amorphous HfO2 with 6.7 OH per nm², reaction O-H* + ZnEt2 → O-ZnEt* + C2H6 (ZnEt2 = diethylzinc) at a full inhibitor layer of (dimethylamino)trimethylsilane (bound by SiMe3(NMe2) + H* → SiC3H9* + C2H7N; 2.5 per nm²), less one molecule per cell,, 1.19 nm² cell, gas at 10 Pa by transition-state theory on HSE06-D3(BJ)//r2SCAN+rVV10 (remark: not checked against measurements; one patch of a glass that a learned potential made; with estimated vibrations) → activation energy for reaction out of the adsorbed state from the Arrhenius equation at 250 °C 0.35 eV, log10 k_fwd (k_fwd in s⁻¹, adsorbed reactant) at 250 °C 9.8, log10 of the reverse rate constant in s⁻¹ at 250 °C -0.8, Arrhenius-form activation energy for release of the gaseous product from the surface at 250 °C 0.30 eV, common logarithm of k_des in s⁻¹ for the volatile product at 250 °C 11.7, log10 of the reaction probability at 250 °C 0.0
Cu (111), bare, reaction [C4H9S]* + Si(NCO)4 → NCO* + [C4H9S]Si(NCO)3 at a full inhibitor layer of butanethiol (bound by BuSH → C4H9S* + ½ H2; 6.1 per nm²), less one molecule per cell,, 10 Pa gas pressure, 1.48 nm² cell by transition-state theory on optB88-vdW//r2SCAN+rVV10 (remark: not checked against measurements; with estimated vibrations) → activation energy for reaction out of the adsorbed state from the Arrhenius equation at 250 °C 2.09 eV, log10 k_fwd (k_fwd in s⁻¹, adsorbed reactant) at 250 °C -8.4, log10 of the reverse rate constant in s⁻¹ at 250 °C 0.1, Arrhenius-form activation energy for release of the gaseous product from the surface at 250 °C 1.13 eV, common logarithm of k_des in s⁻¹ for the volatile product at 250 °C 9.1, log10 of the reaction probability at 250 °C -18.1
Ru (0001), bare, reaction [C2H3O2]* + CoCp2 → C5H5* + [C2H3O2]Co(C5H5)* (CoCp2 = bis(cyclopentadienyl)cobalt) at a full inhibitor layer of acetic acid (bound by AcOH → C2H3O2* + ½ H2; 7.6 per nm²), 10 Pa gas pressure, 1.57 nm² cell by transition-state theory on rev-vdW-DF2//r2SCAN+rVV10 (remark: not checked against measurements; from a constrained structure, not a true saddle; with estimated vibrations) → activation energy for reaction out of the adsorbed state from the Arrhenius equation at 250 °C 5.43 eV, log10 k_fwd (k_fwd in s⁻¹, adsorbed reactant) at 250 °C -40.5, log10 of the reaction probability at 250 °C -55.2
TiN(111) surface with a full O monolayer at bulk-continuation N sites, one in three O present as O-H, reaction O-H* + Hf(NMe2)4 → O-Hf(NMe2)3* + HNMe2 (Hf(NMe2)4 = tetrakis(dimethylamido)hafnium) at a full inhibitor layer of 3-hexyne (bound by hexyne + H* → C6H11*; 3.1 per nm²), less one molecule per cell,, 10 Pa gas pressure, 1.62 nm² cell by transition-state theory on optB88-vdW//r2SCAN+rVV10 (remark: not checked against measurements; from a constrained structure, not a true saddle; with estimated vibrations) → activation energy for reaction out of the adsorbed state from the Arrhenius equation at 250 °C 1.55 eV, log10 k_fwd (k_fwd in s⁻¹, adsorbed reactant) at 250 °C -5.0, log10 of the reaction probability at 250 °C -17.2
bare W(110), reaction C11H26NSi* + H2O → C11H27NSi + OH* at a full inhibitor layer of (dimethylamino)dimethyl(octyl)silane (bound by SiMe2(nOct)(NMe2) → SiC11H26N* + CH3*; 1.3 per nm²), 1.48 nm² cell, gas at 10 Pa by transition-state theory on r2SCAN+rVV10 (remark: this method missed its lab check on layers' densities and losses; crowded by its periodic images; the products lie above the transition state; with estimated vibrations) → activation energy for reaction out of the adsorbed state from the Arrhenius equation at 250 °C 0.49 eV, log10 of the pre-exponential factor for the reaction from the adsorbed state in s⁻¹ at 250 °C 13.1, log10 k_fwd (k_fwd in s⁻¹, adsorbed reactant) at 250 °C 8.4, log10 of the reaction probability at 250 °C -13.0
(101) face of α-cristobalite (SiO₂) bearing 4.9 OCH₃ groups per square nanometer, reaction OMe* + MoCl5 → Cl* + MoCl4(OMe), 10 Pa gas pressure, 1.63 nm² cell by transition-state theory on rev-vdW-DF2//r2SCAN+rVV10 (remark: this method missed its lab check on sticking probabilities; an approximate top, which may be no true saddle; with estimated vibrations) → activation energy for reaction out of the adsorbed state from the Arrhenius equation at 250 °C 1.18 eV, log10 k_fwd (k_fwd in s⁻¹, adsorbed reactant) at 250 °C 0.1, log10 of the reverse rate constant in s⁻¹ at 250 °C 0.2, log10 of the reaction probability at 250 °C -12.7
β-Si3N4(0001) with 6.0 OH and 6.0 NH per nm², reaction Mo(PhEt)2 → Mo(PhEt)* + PhEt (Mo(PhEt)2 = bis(ethylbenzene)molybdenum), 1.50 nm² cell, gas at 10 Pa by transition-state theory on rev-vdW-DF2//r2SCAN+rVV10 (remark: this method missed its lab check on sticking probabilities; a higher saddle may lie on the way; a lower path may exist; an upper limit; the slab has a lower form; with estimated vibrations) → activation energy for reaction out of the adsorbed state from the Arrhenius equation at 250 °C 2.24 eV, log10 k_fwd (k_fwd in s⁻¹, adsorbed reactant) at 250 °C -8.7, log10 of the reaction probability at 250 °C -20.5